- marcasite-type CuSe2(101) deposited on PbFCl-type LaSF(001): r²SCAN+rVV10 shortest interatomic distance across the interface 2.26 angstrom, interfacial dipole energy 0.518 eV
- Pnma LaYO3(110) on P-3m1 CaMg2N2(0001): r²SCAN+rVV10 with HSE06 band edges valence-band edge of LaYO3 above that of CaMg2N2 -2.02 eV, conduction-band edge of LaYO3 above that of CaMg2N2 1.03 eV
- body-centered tetragonal In(101) on an orthorhombic SrSnO3(010) substrate, fit 3: r²SCAN+rVV10 with HSE06 band edges (remark: this method failed a lab check: a barrier's change between two metals on one substrate) n-type Schottky barrier height 0.127 eV, p-type Schottky barrier height 3.45 eV
- tetragonal ZnF2(100)/zircon-type ZrSiO4(110) heterojunction, fit 2: r²SCAN+rVV10 with HSE06 band edges valence-band edge of ZnF2 above that of ZrSiO4 -1.33 eV, conduction-band edge of ZnF2 above that of ZrSiO4 -1.67 eV
- ZrSe3 on BiOI: r²SCAN+rVV10 with HSE06 band edges conduction-band edge of ZrSe3 above that of BiOI 0.225 eV
- cubic NaCl(100)/cubic AlAs(110) heterojunction, fit 2: r²SCAN+rVV10 with HSE06 band edges valence-band edge of NaCl above that of AlAs -3.46 eV, conduction-band edge of NaCl above that of AlAs 1.24 eV
- cubic Ag2O(110)/tetragonal ScVO4(101) heterojunction: r²SCAN+rVV10 with HSE06 band edges valence-band edge of Ag2O above that of ScVO4 1.74 eV, conduction-band edge of Ag2O above that of ScVO4 -1.37 eV
- antifluorite Li2O(111)/cubic CaS(100) heterojunction: r²SCAN+rVV10 with HSE06 band edges valence-band edge of Li2O above that of CaS -0.729 eV, conduction-band edge of Li2O above that of CaS 2.54 eV